First-principles data

According to transition-state theory on r²SCAN+rVV10, the reaction O-H* + Hf(NMe2)4 → O-Hf(NMe2)3* + HNMe2 (Hf(NMe2)4 = tetrakis(dimethylamido)hafnium) at a full inhibitor layer of 1,2,4-triazole (bound by triazole + OH* → C2H2N3* + H2O; 4.2 per nm²), less one molecule per cell, on amorphous HfO2 with 6.7×10¹⁴ OH/cm² (cell footprint 1.19 nm², gas pressure set to 10 Pa) (remark: not checked against measurements; from a constrained structure, not a true saddle; one patch of a glass that a learned potential made; the top may be a constrained point on the way into the layer; with estimated vibrations) has a log10 of the site-normalized net reaction rate in s⁻¹ at 150 °C, with competing channels neglected of -1.6, a log10 of the site-normalized net reaction rate in s⁻¹ at 250 °C, with competing channels neglected of -2.8 and a log10 of the site-normalized net reaction rate in s⁻¹ at 350 °C, with competing channels neglected of -3.6. According to RPBE ΔSCF on r²SCAN+rVV10 geometries, an O atom (in CO; bonded to C) of reacted Mo(CO)6 (split into C5MoO5 (on Co) and CO (on Co)) on bare Co(0001) (coverage 1.19 per nm²) (remark: not checked against measurements; other products may be lower) has an O 1s XPS chemical shift (work function of the adsorbate-free surface added) from O bound to C in gas-phase molybdenum hexacarbonyl of -4.10 eV. According to r2SCAN, LiNbO3 (R3c) (LiNbO3-type phase, under pure shear stress on (0001) along [2-1-10]) (remark: on a coarse k-mesh that may miss the band edges) has a band gap at the r2SCAN maximum stress of 3.86 eV. At the HSE06 level, migration of the C interstitial in quartz-type GeO2 (path: the lowest for long-range travel along one line, charge 0) (remark: a rival form or path lies close; not checked against measurements) shows a lowest principal value of the migration dipole tensor, P_saddle − ⟨P_ground⟩ with the ground state averaged over its orientations (positive when it dilates the lattice) of -14.6 eV, an intermediate principal component of the activation elastic dipole, saddle point minus orientation-averaged ground state (positive if it expands the crystal) of 4.3 eV and a maximum eigenvalue of the elastic dipole difference P_saddle − ⟨P_gs⟩, with ⟨ ⟩ the average over orientations (positive = expansive) of 5.6 eV. At the ωB97M(2)//PBE0-D3(BJ) level, the gas-phase reaction Ga(tBu)3 → GaH(tBu)2 + Me2C=CH2 (remark: not checked against measurements) shows a heat of reaction at 298 K (ΔH, negative if exothermic) of 77.1 kJ mol⁻¹. At the LC-ωPBE-D3(BJ)/SMD//B3LYP-D4 level, the aqueous cleavage of the Si-Si bond of SiH(OSiH3)2-SiH3 (a cluster model of silicon's native oxide) by HF (3 further explicit waters, etchant at 1 mol/L, associative path) (remark: this method missed its lab check) shows a Gibbs free energy of association of the separated reactants into the reactant complex at 25 °C of 36.6 kJ mol⁻¹, a Gibbs free energy of the first transition state (Si-F bond formation and 2 H transfers) relative to the separated reactants at 25 °C of 50.3 kJ mol⁻¹, a G(first intermediate, adduct) − G(separated reactants) at 25 °C of 49.2 kJ mol⁻¹, a G_rel of the second TS (Si–Si bond rupture, 25 °C, zero at the isolated reactants) of 100.6 kJ mol⁻¹, a ΔG(separated reactants → Int2) at 25 °C, with the bond cleaved and a new substituent on the central atom of 81.2 kJ mol⁻¹ and a Gibbs free energy of the product complex relative to the separated reactants at 25 °C of -92.2 kJ mol⁻¹. At the r²SCAN+rVV10 with PBEsol's Born charges and ε∞ level, rutile TiO2 with 1 Al for Ti and 1 F for O in 8 formula units (lowest arrangement found, (101) film clamped to the lattice of IrO2, space group P1, the ideal rutile cell's axes, single domain at 0 K and fixed strain) (remark: this method missed its lab check; for one orientation of the dopants; undoped rutile TiO2 comes out much too soft) shows an out-of-plane ε_r between E = −1 and +1 MV/cm of 94.1, an out-of-plane induced polarization at 1 MV/cm (stiffer sense) of 8.21 μC/cm2 and a stored energy density at an out-of-plane field of 1 MV/cm in the stiffer direction of 4.05 J/cm³. According to LDA, RP-phase Ca3Sn2O7 (orthorhombic Cmc2_1, stress-free, axes of the undistorted Ruddlesden-Popper cell, a ≤ b) (remark: not checked against measurements) has a mean interoctahedral B–X–B bond angle of 145.3 ° and a maximum deviation of the cell angles from 90° of 1.9 °. At the r²SCAN-D4//PBE0-D3(BJ) level, the gas-phase reaction AsMe2(iPr) → AsMe2 + iPr shows a bond dissociation enthalpy at 298 K of 223.8 kJ mol⁻¹. According to HSE06 on r²SCAN geometries, the γ-line for a rigid shift of 1/6[11-2] on the (111) plane of InP (F-43m) (slip between the closely spaced atomic planes (glide set)) (remark: not checked against measurements) has an unstable stacking fault energy γ_usf with relaxation only normal to the slip plane of 1111 mJ/m² and a γ-surface energy at the full slip vector, atoms relaxed only perpendicular to the slip plane of 20.8 mJ/m². According to ωB97M-V//ωB97X-D3(BJ), gaseous WO2F (name: fluorodioxotungsten) (remark: not checked against measurements) has a vertical ionization energy of 10.41 eV, an adiabatic ionisation potential (AIP) of 9.87 eV, a VEA of 2.44 eV, an adiabatic EA of 2.60 eV and a VDE of the anion of 2.73 eV. According to r²SCAN+rVV10, wurtzite-type AlN with indium substituted on 8.33% and lutetium on 8.33% of the cation sites (cell and ions relaxed to zero stress, single Al40In4Lu4N48 SQS cell) has a v_L along c at constant D of 8.89 km s⁻¹. According to r²SCAN+rVV10, BuOH adsorbed on diamond(100)-(2×1), with one H on each dimer atom (coverage 0.99 per nm², intact) has a net QTAIM charge of the adsorbate of -0.01 e and a vacuum energy level shift on adsorption of -0.03 eV. According to HSE06, interstitial H in the HfO2/Si(001) interface region (0.9 Å into the Si from interface 1, the upper (001) face of Si against HfO2, bonded to 1 O at charge +1, bonded to 1 Si at charge -1) (remark: one site in one model; shallow levels aren't counted; its depth differs with its charge) has a charge state of lowest formation energy with E_F at the silicon valence band edge of 1 e and a q(E_F = E_C), Si of -1 e. According to r²SCAN + T-matrix and Boltzmann transport, Mn on Si's site in 4H-SiC (P63mc) (4H polytype, quasi-cubic (k) Si site, charge +1, 2 unpaired electrons, no free-carrier scattering, 1e20 defects/cm³, averaged over directions) (remark: this method missed its lab check on dopants that give free carriers; the defect's scattering is probably a little low; leaves out scattering by the defect's spin or reorientation) has a phonon thermal conductivity at room temperature with defect-induced force-constant changes but no mass difference of 321 W/(m·K). According to ωB97M-V/SMD//B3LYP-D4, the aqueous cleavage of the In-As bond of In(OH)2(H2O)-AsH2 (a cluster model of InAs) by OH⁻ (3 further explicit waters, etchant at 1 mol/L, hydrolysis) (remark: this method missed its lab check; no saddle was found, so a constrained structure stands in for it; includes the metal's uptake of water; the metal may hold too few waters) has a Gibbs energy of the first transition state relative to the separated reactants (In-As breaks, 25 °C) of 72.5 kJ/mol. According to LAK ΔSCF on r²SCAN geometries, an O atom (neighbours Ga at 1.89 Å (which has 4 O), Zn at 1.99 Å (4 O), Zn at 2.02 Å (4 O), Ga at 2.08 Å (5 O)) in a-InGaZnO4 obtained at a quenching rate of 270 K ps⁻¹ (quenched structure 8, no defects) (remark: not checked against measurements; a learned potential made the glass) has an O 1s binding energy relative to the average for oxygen in the defect-free film of 0.40 eV. According to r2SCAN, migration of the Be interstitial in α-quartz SiO2 (P3221) (path: the lowest for long-range travel along one line, charge +2) (remark: not checked against measurements) has a lowest principal value of the migration dipole tensor, P_saddle − ⟨P_ground⟩ with the ground state averaged over its orientations (positive when it dilates the lattice) of -2.3 eV, an intermediate principal component of the activation elastic dipole, saddle point minus orientation-averaged ground state (positive if it expands the crystal) of 0.3 eV and a maximum eigenvalue of the elastic dipole difference P_saddle − ⟨P_gs⟩, with ⟨ ⟩ the average over orientations (positive = expansive) of 0.4 eV. According to r2SCAN, an O atom (bonded to 2 In and 1 Ga at 1.90 to 2.11 Å) in amorphous In-Ga-Zn-O (In:Ga:Zn = 2:1:2) (quenched structure 2, no defects) (remark: such values missed their lab check; a learned potential made the glass) has a ¹⁷O QCC (C_Q) of 5.12 MHz and a quadrupole asymmetry parameter η of 0.45. At the RPBE//rev-vdW-DF2 level, the reaction NHNH* → 2 NH* on Cu(111) shows a barrier height from the adsorbed reactant to the transition state of 0.86 eV and an E_TS − E(gas-phase reactant) of 0.77 eV. According to r²SCAN ΔSCF, an O atom (bonded to 3 Al at 1.79 to 1.82 Å; 3.5 Å into the amorphous Al2O3 from the electrode's outer plane) in a stack of amorphous Al2O3 MIM capacitor with W(110) electrodes (remark: atoms' shifts narrowly missed their lab check; one small model of the interface; the stack has a lower, rebuilt form; the shift's zero is unsure by a few tenths of an eV) has an O 1s peak shift toward higher binding energy from the average position in a-Al2O3 at 3 to 5.5 Å from the metal surface of -0.61 eV. According to LAK on r²SCAN geometries, a Ga atom (bonded to 5 O; 3.94 Å from the defect) at an O vacancy holding one H (charge -1; as H on metal; the missing O was bonded to 1 In and 3 Ga; nearest metals In at 2.0 Å, Ga at 2.1 Å, Ga at 2.2 Å, Ga at 2.4 Å and Ga at 3.2 Å) in amorphous In-Ga oxide (In:Ga = 1:2) (remark: such values missed their lab check; a learned potential made the glass; metals trap two of the electrons, and in HSE06 such forms are almost never as stable as charge +1) has a ⁷¹Ga quadrupole coupling C_Q (eQV_zz/h) of 18.5 MHz. At the r²SCAN+rVV10 level, the reaction Hf(OiPr)4 → Hf(OiPr)3* + OiPr* (Hf(OiPr)4 = tetraisopropoxohafnium) at a full inhibitor layer of aniline (bound by aniline → C6H6N* + ½ H2; 2.0 per nm²), less one molecule per cell, on bare tungsten(110) (1.48 nm² surface unit cell) (remark: not checked against measurements) shows a reaction energy to the adsorbed products, relative to the separated reactants of -2.78 eV. According to transition-state theory on HSE06-D3(BJ)//r²SCAN+rVV10, the reaction Si-H* + TiI4 → Si-TiI3* + HI on Si(100)-(2×1), with one H on each dimer atom (1.18 nm² cell, gas at 10 Pa) (remark: r2SCAN+rVV10 missed its lab check on sticking probabilities; with estimated vibrations) has a log10 of the forward rate constant from the adsorbed state (s⁻¹) at 250 °C of -1.0.